First-principles data

According to HSE06 ΔSCF on r2SCAN+rVV10 geometries, a Cl atom (in CH3Cl2Si; bonded to Si; accepting an H bond from O) of reacted SiMeCl3 (split into CH3Cl2Si (on Hf and O) and Cl (on Hf)) on hydroxylated monoclinic HfO2(-111), with 2.3 terminal OH and 2.3 bridging OH per nm² (coverage 0.76 per nm²) (remark: its lab check passed, but had no case like this; other products may be lower) has a core-level Cl 2p3/2 binding energy (from the vacuum level of the adsorbate-free surface, calibrated to one measured line) of 205.19 eV.
At the r2SCAN+rVV10 level, a free-standing HfO<sub>2</sub> slab (parent phase: polar orthorhombic Pca21, orientation: (111), cation layers: 6) (polar axis c, 1 OH⁻ on the positive face and 1 H⁺ on the negative face, with 2 Y for Hf and 1 O vacancy per 45 Å² cell, dopants in the outermost cation layer at the positive face) (remark: not checked against measurements; includes a lasting rearrangement of the host; sensitive to the arrangement of H; the k-mesh can miss a band edge) shows an ionisation energy (polarization's positive face) of 5.94 eV, an ionisation energy (polarization's negative face) of 6.30 eV, an electron affinity (polarization's positive face) of 1.19 eV, an electron affinity (polarization's negative face) of 1.56 eV and a computed band gap (counting any surface states) of 4.7 eV.
According to LAK on r2SCAN geometries, InGaZnO4 (R3m) with Sb on 11.1% of the Zn sites (1.4×10²¹ cm⁻³) (crystal with Ga and Zn in separate layers, periodic array of neutral dopants, at the undoped r2SCAN lattice, site symmetry m, no spin-orbit coupling) (remark: the same calculation in HSE06 missed its lab check; another form is close in energy, and other methods may prefer it) has a computed change in the band gap (undoped host with as many electrons in jellium) of 0.017 eV, a rise of the absorption edge (undoped host with as many electrons in jellium) of 1.343 eV, an optical effective mass (undoped host with as many electrons in jellium) of 0.465 m_e and a unscreened plasma energy (undoped host with as many electrons in jellium) of 2.01 eV.
According to r2SCAN, B<sub>i</sub> in cubic Zn<sub>4</sub>SeS<sub>3</sub> in P-43m, no. 215 (chemically ordered alloy) has a Bader charge of the B atom (defect charge +3) of 1.73 e, a Bader charge of the B atom (defect charge +1) of 0.81 e, a Bader charge of the B atom (defect charge 0) of 0.43 e and a Bader charge of the B atom (defect charge -1) of 0.25 e.